## S1 Se1 Te2 W2 in P3m1, trigonal, neutral Se vacancy, 24-atom simulation cell, with respect to the elemental phases
DFT-LDA results
remark: doubtful: it includes the strain energy of another functional's geometry
defect formation enthalpy ΔHf: 3.86 eV

## Ca6 Fe1 N5 in P6₃/mcm, hexagonal, neutral interstitial Cu, 24-atom simulation cell, with respect to the elemental phases
PET-OMat-S (machine-learned potential) results
defect formation enthalpy ΔHf: 1.12 eV

## Fe1 Mn2 S4 in Cm, monoclinic, neutral Mn vacancy (4-fold site), 28-atom simulation cell, with respect to the elemental phases
DFT (r2SCAN) results
remark: doubtful: it includes the strain energy of another functional's geometry
defect formation enthalpy ΔHf: 1.63 eV

## Al1 V15 in Pm3̄m, cubic, neutral vanadium vacancy (site 1 of 4), 32-atom supercell, Al-rich conditions
DFT (r2SCAN) results
remark: doubtful
defect formation enthalpy ΔHf: 2.43 eV

## Ge2 Ir1 Mg4 Pd1 in P6̄m2, hexagonal, neutral Ge vacancy (next to 3 Ir), 32-atom simulation cell, with respect to the elemental phases
DFT (r2SCAN) results
remark: doubtful
defect formation enthalpy ΔHf: 2.50 eV

## Be4CdZn3Te8 in P3m1, neutral Be vacancy (site 2 of 4), 48-atom cell, from the pure elements
SevenNet-l3i5 (machine-learned potential) results
defect formation enthalpy ΔHf: 1.33 eV

## Ir2 Sn1 Ti2 in P4/mbm, tetragonal, neutral Sn vacancy, 30-atom simulation cell, with respect to the elemental phases
hybrid DFT (HSE06) results
remark: doubtful: it includes the strain energy of another functional's geometry
defect formation enthalpy ΔHf: 2.74 eV

## Y4Rh3Au in P4/mmm, neutral Au-on-Rh antisite (site 1 of 2), 32-atom cell, from the pure elements
PET-OMAD-S (machine-learned potential) results
defect formation enthalpy ΔHf: 0.05 eV

## Mg3CdZn4O8 in P3m1, neutral Zn vacancy (site 1 of 4), 48-atom cell, from the pure elements
MACE-MPA-0 (machine-learned potential) results
defect formation enthalpy ΔHf: 4.84 eV

## Au3 Mn2 in Fmmm, orthorhombic, neutral Au vacancy (10-fold site), 30-atom supercell, Mn-rich conditions
MACE-MPA-0 (machine-learned potential) results
defect formation enthalpy ΔHf: 1.29 eV

## Mg3 Zr1 in P4/mmm, tetragonal, neutral interstitial Kr, 48-atom supercell, Zr-rich conditions
rSCAN results
remark: doubtful: it includes the strain energy of another functional's geometry
defect formation enthalpy ΔHf: 6.34 eV

## Cu4 Zn1 Zr1 in F4̄3m, cubic, neutral Cu-on-Zr antisite, 24-atom simulation cell, with respect to the elemental phases
r2SCAN+rVV10 results
defect formation enthalpy ΔHf: 1.90 eV

## C4 Hf1 Nb1 Ta2 in Pmm2, orthorhombic, neutral Ta vacancy (site 1 of 2), 32-atom simulation cell, with respect to the elemental phases
SOGGA results
remark: doubtful: it includes the strain energy of another functional's geometry
defect formation enthalpy ΔHf: 5.85 eV

## Ag1 Au7 Ga2 Sb2 in I4/mmm, tetragonal, neutral interstitial C, 24-atom simulation cell, with respect to the elemental phases
hybrid DFT (HSE06) results
remark: doubtful: it includes the strain energy of another functional's geometry
defect formation enthalpy ΔHf: 3.34 eV

## Ag2 Ba2 Ca1 S4 in C2/m, monoclinic, neutral Ca vacancy, 36-atom simulation cell, with respect to the elemental phases
hybrid DFT (HSE06) results
remark: doubtful: it includes the strain energy of another functional's geometry
defect formation enthalpy ΔHf: 6.92 eV

## Ga3 Ir2 Sc3 in P31m, trigonal, neutral Ir-on-Sc antisite, 24-atom simulation cell, with respect to the elemental phases
hybrid DFT (HSE06) results
remark: doubtful: it includes the strain energy of another functional's geometry
defect formation enthalpy ΔHf: 0.97 eV

## Cu3 Ta1 Zn2 in P4/mmm, tetragonal, neutral Zn-on-Cu antisite (14-fold site), 24-atom simulation cell, with respect to the elemental phases
DFT (PBEsol) results
defect formation enthalpy ΔHf: 0.13 eV

## Cd1 Mg2 O6 Sn3 in Cm, monoclinic, neutral Cd vacancy, 48-atom simulation cell, with respect to the elemental phases
MS0 results
remark: doubtful: it includes the strain energy of another functional's geometry
defect formation enthalpy ΔHf: 4.12 eV

## Pt1 S10 Sn4 in P3̄m1, trigonal, neutral Pt-on-Sn antisite (site 2 of 2), 45-atom simulation cell, with respect to the elemental phases
HSE06+D3(BJ) results
remark: doubtful: it includes the strain energy of another functional's geometry
defect formation enthalpy ΔHf: 0.17 eV

## BaCa3Se4 in P63/mmc, neutral Ca interstitial, 48-atom cell, from the pure elements
DFT-LDA results
remark: doubtful: it includes the strain energy of another functional's geometry
defect formation enthalpy ΔHf: 2.62 eV

## Cu1 La1 Mg4 in P6̄2m, hexagonal, neutral La vacancy, 54-atom simulation cell, with respect to the elemental phases
DFT (r2SCAN) results
defect formation enthalpy ΔHf: 2.87 eV

## IrPt3 in Pm-3m, neutral H interstitial, 32-atom cell, Ir-rich
DFT (PBEsol) results
defect formation enthalpy ΔHf: 0.50 eV

## Cd3 Li1 O4 Rb1 in Cm, monoclinic, neutral Li-on-Cd antisite (site 3 of 3), 27-atom simulation cell, with respect to the elemental phases
hybrid DFT (HSE06) results
remark: doubtful: it includes the strain energy of another functional's geometry
defect formation enthalpy ΔHf: 0.40 eV

## Ba1 Mg4 Sr1 in F4̄3m, cubic, neutral Ba self-interstitial, 24-atom simulation cell, with respect to the elemental phases
PET-MAD-S 1.6 (machine-learned potential) results
defect formation enthalpy ΔHf: 2.49 eV

## Cs3K2AuAs2 in R-3m, neutral Ar interstitial, 32-atom cell, from the pure elements
r2SCAN+D4 results
defect formation enthalpy ΔHf: 1.50 eV

## In2 S1 Sc2 in R3̄m, rhombohedral, neutral In-on-Sc antisite, 35-atom simulation cell, with respect to the elemental phases
DFT (PBEsol) results
defect formation enthalpy ΔHf: 1.75 eV

## Ge2Si3C2 in Cm, neutral C-on-Ge antisite (site 1 of 4), 42-atom cell, from the pure elements
PET-OMat-S (machine-learned potential) results
defect formation enthalpy ΔHf: -1.13 eV

## As2 Ga1 In7 P6 in Pm, monoclinic, neutral In-on-P antisite (site 4 of 6), 32-atom simulation cell, with respect to the elemental phases
r2SCAN+D3(BJ) results
remark: doubtful
defect formation enthalpy ΔHf: 2.39 eV

## Mg14 Ni1 Sn1 in P6̄m2, hexagonal, neutral Ni-on-Mg antisite (next to 10 Mg, 1 Ni and 1 Sn), 32-atom simulation cell, with respect to the elemental phases
vdW-DF2 results
remark: doubtful: it includes the strain energy of another functional's geometry
defect formation enthalpy ΔHf: -0.19 eV

## Mn1 Nb1 Rh6 in P4/mmm, tetragonal, neutral Mn vacancy, 32-atom simulation cell, with respect to the elemental phases
SOGGA results
remark: doubtful: it includes the strain energy of another functional's geometry
defect formation enthalpy ΔHf: 2.93 eV

## Hf1 Mn3 Pt12 in P4/mmm, tetragonal, neutral Mn-on-Pt antisite (site 4 of 5), 32-atom simulation cell, with respect to the elemental phases
DFT (r2SCAN) results
defect formation enthalpy ΔHf: -0.10 eV

## As2 P1 Pd8 in P1̄, triclinic, neutral As vacancy, 33-atom simulation cell, with respect to the elemental phases
DFT (PBEsol) results
defect formation enthalpy ΔHf: 1.93 eV